Calculated properties

- ScCu4ZnAl2 [P4/mmm]: HSE06 D(E) averaged from about 0.4 eV below to about 0.4 eV above EF 0.287 states/eV per atom
- ZrCuAl2 [P4/mmm], C_{i}^× defect, 32-atom supercell: r2SCAN+SOC D(E) averaged from about 0.4 eV below to about 0.4 eV above EF 0.338 states/eV per atom